Compound & Space group & Case & Functional & Remark & E_surf [J/m2] \\
\hline
hcp yttrium & No. 194 & (11-20) surface, thickness t = 10.8 Å & DFT (LDA) & doubtful: it includes the strain energy of another functional's geometry & 1.18 \\